Computed values

We ran HSE on Rh in an interstitial position in 4H-carborundum (space group P6₃mc) (lowest-energy configuration for each charge state) (remark: the spin is unsure; not checked against measurements) and found that its transition level above the valence band top at a hydrostatic volume change of -1.5% (+1/0) is 1.359 eV, its transition level above the valence band top at a hydrostatic volume change of +1.5% (+1/0) is 1.219 eV, its transition level above the valence band top at -2% biaxial strain in the (001) plane (+1/0) is 1.350 eV, its transition level above the valence band top at +2% biaxial strain in the (001) plane (+1/0) is 1.041 eV, its transition level above the valence band top at -1% strain under uniaxial stress along [100] in the most favourable orientation (+1/0) is 1.206 eV and its transition level above the valence band top at +1% strain under uniaxial stress along [100] in the most favourable orientation (+1/0) is 1.201 eV. We ran HSE on a F substitutional in cubic diamond (carbon) (lowest-energy configuration for each charge state) and found that its transition level above the valence band top at a hydrostatic volume change of -1.5% (+1/0) is 1.287 eV, its transition level above the valence band top at a hydrostatic volume change of +1.5% (+1/0) is 1.222 eV, its transition level above the valence band top at -2% biaxial strain in the (001) plane in the most favourable orientation (+1/0) is 1.353 eV, its transition level above the valence band top at +2% biaxial strain in the (001) plane in the most favourable orientation (+1/0) is 0.954 eV, its transition level above the valence band top at -1% strain under uniaxial stress along [110] in the most favourable orientation (+1/0) is 1.234 eV and its transition level above the valence band top at +1% strain under uniaxial stress along [110] in the most favourable orientation (+1/0) is 1.170 eV. We ran HSE on a substitutional Mn impurity at the B site in cubic boron nitride (BN) (space group F-43m) (lowest-energy configuration for each charge state) (remark: the spin is unsure; not checked against measurements) and found that its transition level above the valence band top at a hydrostatic volume change of -1.5% (0/-1) is 2.958 eV, its transition level above the valence band top at a hydrostatic volume change of +1.5% (0/-1) is 2.846 eV, its transition level above the valence band top at -2% biaxial strain in the (001) plane in the most favourable orientation (0/-1) is 3.003 eV, its transition level above the valence band top at +2% biaxial strain in the (001) plane in the most favourable orientation (0/-1) is 2.781 eV, its transition level above the valence band top at -1% strain under uniaxial stress along [110] in the most favourable orientation (0/-1) is 2.915 eV and its transition level above the valence band top at +1% strain under uniaxial stress along [110] in the most favourable orientation (0/-1) is 2.879 eV. When B on Si's site next to N on Si's site in diamond cubic Si (space group Fd-3m) (in its lowest form at each charge) is calculated with HSE, the transition level above the valence band top at a hydrostatic volume change of -1.5% (0/-1) is 0.946 eV, the transition level above the valence band top at a hydrostatic volume change of +1.5% (0/-1) is 0.980 eV, the transition level above the valence band top at -2% biaxial strain in the (001) plane in the most favourable orientation (0/-1) is 0.833 eV, the transition level above the valence band top at -1% strain under uniaxial stress along [110] in the most favourable orientation (0/-1) is 0.879 eV and the transition level above the valence band top at +1% strain under uniaxial stress along [110] in the most favourable orientation (0/-1) is 0.927 eV. When N in an interstitial position next to a substitutional F impurity at the O site in monoclinic hafnium(IV) oxide (lowest-energy configuration for each charge state) is calculated with HSE (remark: the pair may not be bound; the supercell may bias an open shell's anisotropy; not checked against measurements), the transition level above the valence band top at a hydrostatic volume change of -1.5% (+3/+2) is 1.830 eV, the transition level above the valence band top at a hydrostatic volume change of +1.5% (+3/+2) is 1.952 eV, the transition level above the valence band top at -2% biaxial strain in the (001) plane (+3/+2) is 1.885 eV, the transition level above the valence band top at +2% biaxial strain in the (001) plane (+3/+2) is 1.961 eV, the transition level above the valence band top at -1% strain under uniaxial stress along [100] (+3/+2) is 1.883 eV and the transition level above the valence band top at +1% strain under uniaxial stress along [100] (+3/+2) is 1.882 eV. We ran HSE on a substitutional Fe impurity at the Hf site in monoclinic ordered Hf₀.₅Zr₀.₅O₂ (space group Pc) (ordered alloy, lowest-energy configuration for each charge state) (remark: the supercell may bias an open shell's anisotropy; a doubtful electronic state; not checked against measurements) and found that its transition level above the valence band top at a hydrostatic volume change of -1.5% (-1/-2) is 3.474 eV, its transition level above the valence band top at a hydrostatic volume change of +1.5% (-1/-2) is 3.299 eV, its transition level above the valence band top at -2% biaxial strain in the (001) plane (-1/-2) is 3.505 eV, its transition level above the valence band top at +2% biaxial strain in the (001) plane (-1/-2) is 3.282 eV, its transition level above the valence band top at -1% strain under uniaxial stress along [100] (-1/-2) is 3.366 eV and its transition level above the valence band top at +1% strain under uniaxial stress along [100] (-1/-2) is 3.398 eV. We ran HSE on Cu on Zn's site in wurtzite ZnO (space group P63mc) (in its lowest form at each charge) (remark: not checked against measurements) and found that its transition level above the valence band top at a hydrostatic volume change of -1.5% (+1/0) is 0.177 eV, its transition level above the valence band top at a hydrostatic volume change of +1.5% (+1/0) is 0.198 eV, its transition level above the valence band top at -2% biaxial strain in the (001) plane (+1/0) is 0.245 eV, its transition level above the valence band top at +2% biaxial strain in the (001) plane (+1/0) is 0.237 eV, its transition level above the valence band top at -1% strain under uniaxial stress along [100] in the most favourable orientation (+1/0) is 0.181 eV and its transition level above the valence band top at +1% strain under uniaxial stress along [100] in the most favourable orientation (+1/0) is 0.200 eV. We ran HSE on a substitutional Pd impurity at the Ga site in monoclinic gallium sesquioxide (lowest-energy configuration for each charge state) (remark: the supercell may bias an open shell's anisotropy; not checked against measurements) and found that its transition level above the valence band top at a hydrostatic volume change of -1.5% (0/-1) is 3.214 eV, its transition level above the valence band top at a hydrostatic volume change of +1.5% (0/-1) is 3.054 eV, its transition level above the valence band top at -2% biaxial strain in the (001) plane (0/-1) is 3.287 eV, its transition level above the valence band top at +2% biaxial strain in the (001) plane (0/-1) is 2.859 eV, its transition level above the valence band top at -1% strain under uniaxial stress along [100] (0/-1) is 3.175 eV and its transition level above the valence band top at +1% strain under uniaxial stress along [100] (0/-1) is 3.091 eV. When Fe on Ga's site in wurtzite GaN (space group P63mc) (in its lowest form at each charge) is calculated with HSE (remark: not checked against measurements), the transition level above the valence band top at a hydrostatic volume change of -1.5% (0/-1) is 2.776 eV, the transition level above the valence band top at a hydrostatic volume change of +1.5% (0/-1) is 2.695 eV, the transition level above the valence band top at -2% biaxial strain in the (001) plane (0/-1) is 2.747 eV, the transition level above the valence band top at +2% biaxial strain in the (001) plane (0/-1) is 2.568 eV, the transition level above the valence band top at -1% strain under uniaxial stress along [100] in the most favourable orientation (0/-1) is 2.694 eV and the transition level above the valence band top at +1% strain under uniaxial stress along [100] in the most favourable orientation (0/-1) is 2.691 eV. When Y on La's site in hexagonal La2O3 (space group P-3m1) (in its lowest form at each charge) is calculated with HSE (remark: the supercell may bias an open shell's anisotropy; not checked against measurements), the transition level above the valence band top at a hydrostatic volume change of -1.5% (+1/0) is 0.400 eV, the transition level above the valence band top at a hydrostatic volume change of +1.5% (+1/0) is 0.498 eV, the transition level above the valence band top at +2% biaxial strain in the (001) plane (+1/0) is 0.493 eV, the transition level above the valence band top at -1% strain under uniaxial stress along [100] in the most favourable orientation (+1/0) is 0.401 eV and the transition level above the valence band top at +1% strain under uniaxial stress along [100] in the most favourable orientation (+1/0) is 0.442 eV. When Ge on Al's site next to Si on Al's site in wurtzite AlN (space group P63mc) (in its lowest form at each charge) is calculated with HSE (remark: its two charges lie on unlike sites or axes; not checked against measurements), the transition level above the valence band top at a hydrostatic volume change of -1.5% (0/-2) is 5.414 eV, the transition level above the valence band top at a hydrostatic volume change of +1.5% (0/-2) is 5.284 eV, the transition level above the valence band top at -2% biaxial strain in the (001) plane (0/-2) is 5.626 eV, the transition level above the valence band top at +2% biaxial strain in the (001) plane (0/-2) is 5.010 eV, the transition level above the valence band top at -1% strain under uniaxial stress along [100] in the most favourable orientation (0/-2) is 5.401 eV and the transition level above the valence band top at +1% strain under uniaxial stress along [100] in the most favourable orientation (0/-2) is 5.286 eV. We ran HSE on an O self-interstitial next to a substitutional Al impurity at the Ga site in monoclinic indium gallium zinc oxide (InGaZnO₄) (space group P2/m) (cation-ordered structure, lowest-energy configuration for each charge state) (remark: the supercell may bias an open shell's anisotropy; not checked against measurements) and found that its transition level above the valence band top at a hydrostatic volume change of -1.5% (+1/0) is 0.735 eV, its transition level above the valence band top at a hydrostatic volume change of +1.5% (+1/0) is 0.865 eV, its transition level above the valence band top at -2% biaxial strain in the (001) plane (+1/0) is 1.034 eV, its transition level above the valence band top at +2% biaxial strain in the (001) plane (+1/0) is 0.595 eV, its transition level above the valence band top at -1% strain under uniaxial stress along [100] (+1/0) is 0.837 eV and its transition level above the valence band top at +1% strain under uniaxial stress along [100] (+1/0) is 0.763 eV. We ran HSE on a substitutional Ag impurity at the Si site in alpha-quartz silicon(IV) oxide (space group P3₂21) (lowest-energy configuration for each charge state) (remark: the supercell may bias an open shell's anisotropy; depends on the cell's size; not checked against measurements) and found that its transition level above the valence band top at a hydrostatic volume change of -1.5% (-1/-2) is 4.557 eV, its transition level above the valence band top at a hydrostatic volume change of +1.5% (-1/-2) is 4.591 eV, its transition level above the valence band top at -2% biaxial strain in the (001) plane (-1/-2) is 4.629 eV, its transition level above the valence band top at +2% biaxial strain in the (001) plane (-1/-2) is 4.443 eV, its transition level above the valence band top at -1% strain under uniaxial stress along [100] in the most favourable orientation (-1/-2) is 4.585 eV and its transition level above the valence band top at +1% strain under uniaxial stress along [100] in the most favourable orientation (-1/-2) is 4.547 eV. We ran HSE on the Mg vacancy next to a substitutional N impurity at the O site in rock-salt magnesium monoxide (lowest-energy configuration for each charge state) (remark: the supercell may bias an open shell's anisotropy; not checked against measurements) and found that its transition level above the valence band top at a hydrostatic volume change of -1.5% (+1/-1) is 1.987 eV, its transition level above the valence band top at a hydrostatic volume change of +1.5% (+1/-1) is 2.029 eV, its transition level above the valence band top at -2% biaxial strain in the (001) plane in the most favourable orientation (+1/-1) is 1.957 eV, its transition level above the valence band top at +2% biaxial strain in the (001) plane in the most favourable orientation (+1/-1) is 2.021 eV, its transition level above the valence band top at -1% strain under uniaxial stress along [110] in the most favourable orientation (+1/-1) is 1.987 eV and its transition level above the valence band top at +1% strain under uniaxial stress along [110] in the most favourable orientation (+1/-1) is 1.953 eV. We ran HSE on Mn on Y's site in cubic Y2O3 (space group Ia-3) (in its lowest form at each charge) (remark: the supercell may bias an open shell's anisotropy; not checked against measurements) and found that its transition level above the valence band top at a hydrostatic volume change of -1.5% (+1/0) is 2.059 eV, its transition level above the valence band top at a hydrostatic volume change of +1.5% (+1/0) is 1.865 eV, its transition level above the valence band top at -2% biaxial strain in the (001) plane in the most favourable orientation (+1/0) is 1.986 eV, its transition level above the valence band top at +2% biaxial strain in the (001) plane in the most favourable orientation (+1/0) is 1.646 eV, its transition level above the valence band top at -1% strain under uniaxial stress along [110] in the most favourable orientation (+1/0) is 1.929 eV and its transition level above the valence band top at +1% strain under uniaxial stress along [110] in the most favourable orientation (+1/0) is 1.904 eV. When O in an interstitial position next to F in an interstitial position in diamond-cubic germanium (space group Fd-3m) (lowest-energy configuration for each charge state) is calculated with HSE, the transition level above the valence band top at a hydrostatic volume change of -1.5% (+1/-1) is 0.169 eV, the transition level above the valence band top at a hydrostatic volume change of +1.5% (+1/-1) is 0.232 eV, the transition level above the valence band top at -2% biaxial strain in the (001) plane in the most favourable orientation (+1/-1) is 0.053 eV, the transition level above the valence band top at +2% biaxial strain in the (001) plane in the most favourable orientation (+1/-1) is 0.079 eV, the transition level above the valence band top at -1% strain under uniaxial stress along [110] in the most favourable orientation (+1/-1) is 0.120 eV and the transition level above the valence band top at +1% strain under uniaxial stress along [110] in the most favourable orientation (+1/-1) is 0.169 eV. When Rh on Si's site in beta-Si3N4 (space group P63/m) (in its lowest form at each charge) is calculated with HSE (remark: the supercell may bias an open shell's anisotropy; a doubtful electronic state; not checked against measurements), the transition level above the valence band top at a hydrostatic volume change of -1.5% (+1/0) is 1.117 eV, the transition level above the valence band top at a hydrostatic volume change of +1.5% (+1/0) is 1.097 eV, the transition level above the valence band top at +2% biaxial strain in the (001) plane (+1/0) is 1.031 eV, the transition level above the valence band top at -1% strain under uniaxial stress along [100] in the most favourable orientation (+1/0) is 1.092 eV and the transition level above the valence band top at +1% strain under uniaxial stress along [100] in the most favourable orientation (+1/0) is 1.026 eV. When a substitutional Mg impurity at the Al site in θ-aluminum(III) oxide (space group C2/m) (lowest-energy configuration for each charge state) is calculated with HSE (remark: the supercell may bias an open shell's anisotropy; not checked against measurements), the transition level above the valence band top at a hydrostatic volume change of -1.5% (0/-1) is 0.561 eV, the transition level above the valence band top at a hydrostatic volume change of +1.5% (0/-1) is 0.590 eV, the transition level above the valence band top at -2% biaxial strain in the (001) plane (0/-1) is 0.552 eV, the transition level above the valence band top at +2% biaxial strain in the (001) plane (0/-1) is 0.593 eV, the transition level above the valence band top at -1% strain under uniaxial stress along [100] (0/-1) is 0.569 eV and the transition level above the valence band top at +1% strain under uniaxial stress along [100] (0/-1) is 0.580 eV. When an arsenic–aluminum divacancy in zinc-blende aluminium arsenide (space group F-43m) (lowest-energy configuration for each charge state) is calculated with HSE (remark: not checked against measurements), the transition level above the valence band top at a hydrostatic volume change of -1.5% (0/-2) is 1.089 eV, the transition level above the valence band top at a hydrostatic volume change of +1.5% (0/-2) is 1.282 eV, the transition level above the valence band top at +2% biaxial strain in the (001) plane in the most favourable orientation (0/-2) is 1.190 eV and the transition level above the valence band top at +1% strain under uniaxial stress along [110] in the most favourable orientation (0/-2) is 1.191 eV. When H in an interstitial position next to the In vacancy in CuAu-I ordered In₀.₅Ga₀.₅As (space group P-4m2) (ordered alloy, lowest-energy configuration for each charge state) is calculated with HSE (remark: not checked against measurements), the transition level above the valence band top at a hydrostatic volume change of -1.5% (0/-1) is 0.081 eV, the transition level above the valence band top at a hydrostatic volume change of +1.5% (0/-1) is 0.034 eV, the transition level above the valence band top at -2% biaxial strain in the (001) plane (0/-1) is 0.156 eV, the transition level above the valence band top at -1% strain under uniaxial stress along [100] of the tetragonal cell in the most favourable orientation (0/-1) is 0.100 eV and the transition level above the valence band top at +1% strain under uniaxial stress along [100] of the tetragonal cell in the most favourable orientation (0/-1) is 0.055 eV. We ran HSE on the O vacancy next to a substitutional Si impurity at the Zr site in monoclinic zirconium(IV) oxide (lowest-energy configuration for each charge state) (remark: its two charges lie on unlike sites or axes; not checked against measurements) and found that its transition level above the valence band top at a hydrostatic volume change of -1.5% (+2/0) is 4.140 eV, its transition level above the valence band top at a hydrostatic volume change of +1.5% (+2/0) is 4.075 eV, its transition level above the valence band top at -2% biaxial strain in the (001) plane (+2/0) is 4.326 eV, its transition level above the valence band top at +2% biaxial strain in the (001) plane (+2/0) is 3.977 eV, its transition level above the valence band top at -1% strain under uniaxial stress along [100] (+2/0) is 4.128 eV and its transition level above the valence band top at +1% strain under uniaxial stress along [100] (+2/0) is 4.073 eV.